Calculated properties

IrCa2O4 (space group Cmmm), neutral O-site vacancy (5-fold site), 28-atom cell by HSE -> density of states within about 0.4 eV of the Fermi level 0.290 states/eV per atom